Simulation summary

An O monovacancy (V_O) in schafarzikite-type O4Sb2Zn (8h site at (0.14, 0.4, 0)) was studied in r2SCAN with HSE06 band edges (remark: further charges may be stable), where its zero-phonon line energy E_ZPL for capture of a hole by the defect with charge 0 equals 2.04 eV, its Franck-Condon shift d_FC for capture of a hole by a center of charge 0 equals 0.66 eV, its average phonon energy for hole capture in charge state 0 equals 43 meV, its lower limit on the Huang–Rhys factor for hole capture by a center of charge 0 equals 15.5, its crossing-point barrier for nonradiative multiphonon hole capture by the center in charge state 0 equals 0.71 eV and its photoluminescence peak energy for radiative recombination of a valence-band hole with the defect in charge state 0 equals 1.37 eV.
Bi vacancy in BiPO4 (P21/m) (in the growth that favours it most) was studied in r2SCAN with HSE06 band edges, where its energy of defect formation with the Fermi level at the gap centre equals 1.72 eV.
Within DFT (r2SCAN), As2CaNi2 (001) (I4/mmm) (Ca-terminated, with As beneath) is found to have a workfunction of 2.35 eV.
Within r2SCAN+rVV10 with HSE06 band edges, interstitial Mo in 3R-MoS2 (R3m) (remark: further charges may be stable) is found to have a double donor level (2+/+) above E_v of 0.41 eV, a double donor level (2+/+) below E_c of 1.01 eV, a donor level (+/0) above E_v of 1.07 eV and a donor level (+/0) below E_c of 0.35 eV.
Within DFT (r2SCAN), the Li–Ga complex (Li_i–Ga_Ge) in diamond-cubic Ge (Fd-3m) is found to have a complex binding energy (Ga_Ge (q = -1) + Li_i (q = +1) -> (Ga_Ge–Li_i) (q = 0), positive = bound) of 0.37 eV.
pyrite-type O2Ru (111) (terminated by 3 O, with O beneath) was studied in DFT (r2SCAN), where its γ_surf equals 1.46 J m⁻².
Ca and Y on each other's sites in CaYRhPd (F-43m) (charge: 0) was studied in DFT (r2SCAN), where its formation energy of a pair of neighbouring anti-site defects equals -0.12 eV.
In3Te4 (0001) (R-3m) (Te-terminated, with In beneath) was studied in r2SCAN+rVV10, where its surface relaxation Δz of the outer Te atoms (relative to the slab center, outward positive) equals 0.02 Å.
The (010) surface of FeB2 (Pnma) (ending in B over Fe) was studied in DFT (r2SCAN), where its computed band gap energy at the crystal face equals 0.00 eV.
Within r2SCAN with HSE06 band edges, an O monovacancy (V_O) in O2RbY (R-3m) (remark: further charges may be stable) is found to have a 300 K emission peak width (FWHM) for capture of a VBM hole by the +1 charge state of 0.55 eV.
Within DFT (r2SCAN), a disordered solid solution of (Sr0.25Ca0.75)2SiO4 (P21/c) is found to have a formation enthalpy of -3.30 eV per atom.
Within r2SCAN with HSE06 band edges, a C-on-Ta substitution (C_Ta) in B-O5Ta2 (C2/c) is found to have an unpaired-spin count for q = +3 of 0.00, an unpaired-spin count for q = +2 of 1, an unpaired-spin count for q = +1 of 0.00 and an unpaired-spin count for q = -1 of 0.00.
Within hybrid DFT (HSE06), H at an interstitial site (H_i) in ordered CuGa0.5Al0.5O2 (P-3m1) is found to have a donor level (+/0) above E_v of 0.73 eV, a donor level (+/0) below E_c of 2.15 eV, an acceptor level (0/-) above E_v of 2.19 eV and an acceptor level (0/-) below E_c of 0.69 eV.
Within DFT (r2SCAN), a neutral Ba monovacancy (V_Ba) in ordered BaZr0.75Ti0.25O3 (I4mm) (under barium-rich conditions) is found to have an energy of formation with atoms fixed at their unrelaxed positions of 10.42 eV and a change in total magnetic moment of 0.0 μB.
Within r2SCAN with HSE06 band edges, a Dy-on-Zn substitution (Dy_Zn) in P2S6Zn (C2/c) is found to have a zero-phonon line energy E_ZPL for capture of a hole by the defect with charge 0 of 1.59 eV, a Franck-Condon shift d_FC for capture of a hole by a center of charge 0 of 0.67 eV, an average phonon energy for hole capture in charge state 0 of 28 meV, a lower limit on the Huang–Rhys factor for hole capture by a center of charge 0 of 24.1, a crossing-point barrier for nonradiative multiphonon hole capture by the center in charge state 0 of 0.32 eV and a photoluminescence peak energy for radiative recombination of a valence-band hole with the defect in charge state 0 of 0.93 eV.
Within DFT (r2SCAN), interstitial Ca (Ca_i) diffusion in monoclinic HfO2 (2+ charge state) (remark: this method missed its lab check) is found to have a migration energy barrier E_m within the (-1 0 2) plane of 2.33 eV.